Computed values

According to PBEsol on HSE06 geometries, a sulfur atom occupying an oxygen lattice site next to a sulfur atom occupying an oxygen lattice site (S_O–S_O) in monoclinic hafnium oxide (charge -1, spin 1/2, on the O site with 3 Hf at a mean 2.08 Å and the O site with 3 Hf at a mean 2.08 Å, about C1 symmetry, nucleus: Hf with 5 O at 2.08 to 2.38 Å and 2 S at 2.41 to 2.45 Å, with the most spin) has a Voronoi spin population of the atom of 0.223 electrons.
According to r2SCAN on HSE06 geometries, a phosphorus atom occupying a silicon lattice site next to a boron atom occupying a carbon lattice site (P_Si–B_C) in 4H-silicon carbide (4H polytype, charge +1, spin 1/2, on the quasi-cubic site of C and the quasi-cubic site of Si, about C1 symmetry, nucleus: Si with 3 C at 1.87 to 1.91 Å and 1 B at 2.00 Å, 2.0 Å from the atom with the most spin) has a Voronoi spin population of the atom of 0.047 electrons.